Simulation summary

Crystal  Symmetry  Theory  Frequency of the lowest Γ-point optical mode (negative values denote imaginary frequencies) [1/cm]
orthorhombic MoWO6  Pmm2  PBEsol  -290.4
CaSrZr2O6  P4/mmm  SevenNet-0 (machine-learned potential)  -148.0